First-principles data

* aminated (001)-oriented monoclinic HfO2 with surface densities of 3.8 nm⁻² for bridging NH2 and 3.8 nm⁻² for bridging OH, Xe atom (no bond to the surface) of reacted XeF2 (split into Xe (with no bond to the surface) and 2 × F (on Hf)), coverage 0.95 per nm²: PBEsol ΔSCF on r²SCAN+rVV10 geometries (remark: not checked against measurements; the surface is metastable, as it has a lower form; other products may be lower) ΔBE(Xe 3d5/2) vs. gas-phase XeF2 (reference Xe bonded to 2 F) -4.54 eV